DFT results

When a monoclinic Na2AgIn3S6(010) slab (#12) (5.7 Å film) is calculated with PBEsol, the theoretical E_gap is 0.5 eV.
We ran PBE on a neutral C vacancy in ZrNbC2 (R-3m) (28-atom cell, from the pure elements) and found that its formation energy is 0.5 eV.
We ran PBE on a trigonal Te(0001) slab (#154) (21.9 Å film) and found that its workfunction is 4.7 eV. When Te (P3121) is measured, the work function is 4.8 eV (approximate value).
We ran PET-OMat-S (machine-learned potential) on a monoclinic Li2CrO3(010) slab (#9) (4.2 Å film) and found that its surface energy σ is 1.0 J/m².
When wurtzite AlN (P63mc) is calculated with HSE06+D3(BJ)-ATM, the theoretical smallest direct gap is 5.537 eV. Experimentally, it has a band gap of 6.2 eV (wurtzite, 298 K).
When Zn incorporated on the Al sublattice (site 1 of 3) in monoclinic LiCu3Al4O8 (#5) (1 in 8) is calculated with PBEsol, the energy of substitution is 4.1 eV.
When a neutral vacancy on the N sublattice in trigonal TaNbCN (#156) (36-atom cell) is calculated with PBEsol, the D(E) averaged from about 0.4 eV below to about 0.4 eV above EF is 0.482 states/eV per atom.
When a trigonal ScInAlN3(11-20) slab (#156) (7.8 Å film) is calculated with PET-OMAD-S (machine-learned potential), the surface energy σ is 2.2 J/m².
When orthorhombic VWN2 (#44) is calculated with vdW-DF-C09 (remark: doubtful: it includes the strain energy of another functional's geometry), the formation energy is -1.2 eV atom⁻¹.
When an orthorhombic BaSr(010) slab (#65) (13.4 Å film) is calculated with PBEsol, the workfunction is 2.6 eV.
When Mg4ZnCdO6 (Pm) is calculated with PBEsol, the Voigt–Reuss–Hill shear modulus is 88.86 GPa, the Hill-averaged Young's modulus is 224.4 GPa, the ω_max(Γ) of the simulation cell is 595.0 1/cm, the formation energy referenced to the P21/m phases of Mg2ZnO3 and Mg2CdO3 is 14.27 meV per atom, the Poisson's ratio (Voigt–Reuss–Hill average) is 0.263 and the longitudinal sound velocity vl (polycrystalline) is 7.352 km s⁻¹.
We ran r2SCAN on Sb incorporated on the Zr sublattice (site 1 of 4) in rhombohedral ZrSiC2 (#160) (25% Sb) (remark: doubtful) and found that its total spin moment ms of the cell is 0.156 Bohr magnetons and its maximum site-projected spin moment is 0.072 Bohr magnetons.
When monoclinic TaNb5As3P3 (#8) is calculated with LAK, the D(E) averaged from about 0.4 eV below to about 0.4 eV above EF is 0.211 states/eV per atom.
We ran PBEsol on Sb incorporated on the Mg sublattice in ilmenite-type MgTiO3 (1 in 8) and found that its total spin moment ms of the cell is 1.001 Bohr magnetons and its maximum site-projected spin moment is 0.166 Bohr magnetons.
When an orthorhombic TiSi(010) slab (#65) (8.1 Å film) is calculated with PBE, the theoretical E_gap is 0.0 eV. In the lab, bulk TiSi (Pnma) shows a band gap of 0 eV (metallic, no gap).
When Heusler LiAg2Sn is calculated with PBEsol, the D(E) averaged from about 0.2 eV below to about 0.2 eV above EF is 0.228 states/eV per atom and the mean carrier speed at the Fermi energy is 12.15 10⁵ m/s.
When orthorhombic W2CuAl5 (#65) (under +1.6% of biaxial strain in the (110) plane) is calculated with PBE, the D(E) averaged from about 0.4 eV below to about 0.4 eV above EF is 0.178 states/eV per atom.
When the (100) surface of perovskite BaZrS3 (Pnma) (14.2 Å film) is calculated with PET-OMAD-S (machine-learned potential), the surface energy σ is 0.6 J/m².
We ran PBEsol on Bi incorporated on the Mg sublattice (site 1 of 2) in tetragonal Mg2SnSiN4 (#82) (1 in 8) and found that its a is 4.818 Å, its lattice constant c is 8.731 Å, its mean dopant–neighbour distance over the 4 closest atoms is 2.366 Å and its ΔV/V (per-atom volumes) is 3.793 %.
We ran PBE+D3(BJ) on a neutral vacancy on the In sublattice in rhombohedral InGaSe2 (#160) (28-atom cell) and found that its average outward relaxation of the first-neighbor shell around the defect is -0.087 Å and its maximum atomic displacement in the host lattice is 0.635 Å.
When a rhombohedral CuCrS2(11-20) slab (#160) (5.2 Å film) is calculated with SCAN, the maximum site-projected spin moment is 3.221 Bohr magnetons.
When rhombohedral MgZn4S5 (#160) is calculated with LDA, the elastic stiffness coefficient c13 is 50.01 GPa, the elastic stiffness coefficient c33 is 142.8 GPa and the elastic stiffness coefficient c44 is 24.88 GPa.
We ran PBE on F incorporated on the O sublattice (next to 2 Ti) in orthorhombic Ba2TiTaO6 (#65) (1 in 18) and found that its D(E) averaged from about 0.4 eV below to about 0.4 eV above EF is 0.250 states/eV per atom.
When a trigonal InGaAl2N4(11-20) slab (#156) (6.5 Å film) is calculated with PBEsol, the ionization potential is 5.6 eV.
When a cubic LiSc2Pt(110) slab (#225) (6.9 Å film) is calculated with r2SCAN, the surface energy σ is 1.4 J/m².
We ran PET-OMat-S (machine-learned potential) on rhombohedral InGa4Sb5 (#160) and found that its cell volume per atom is 31 Å³/atom.
We ran PBEsol on hexagonal MoN (#194) and found that its D(E) averaged from about 0.4 eV below to about 0.4 eV above EF is 0.403 states/eV per atom.
We ran MACE-MPA-0+D3(BJ) (machine-learned potential) on a neutral Ga-on-Al antisite defect (site 2 of 3) in triclinic Mg2GaAl3O8 (#1) (28-atom cell, from the pure elements) and found that its formation energy is 3.2 eV.
When a rhombohedral MgZnO2(11-20) slab (#166) (6.0 Å film) is calculated with PBEsol, the surface energy σ is 1.8 J/m².
We ran LDA on the (11-20) surface of CdNiO2 (P3m1) (8.1 Å film) and found that its workfunction is 4.9 eV.
We ran PBE on neutral O in an interstitial position in monoclinic In4GaAs5 (#8) (30-atom cell, from the pure elements) and found that its formation energy is -1.0 eV.
When a monoclinic GeSiO4(010) slab (#14) (6.6 Å film) is calculated with PBE, the ionization potential is 8.5 eV.